First-principles data

Q: What does r²SCAN+rVV10 give for CuNb4Se8 (space group C2/m)?
A: The volume per atom is 20.5 Å³/atom.